Simulation summary

Calculations on silicon atoms randomly occupying tungsten lattice sites in W2N in I41/amd (12.0 per 100 lattice sites, or 18% of the W sites) with DFT (PBEsol) (remark: many defects may have changed form on relaxing; not fully relaxed) yield a root mean square deviation (RMSD) of atomic positions from the lattice sites of 0.31 angstrom and a largest principal strain against the perfect crystal at equal volume (in any cell, uncertain by up to 2 points) of 2.2 %.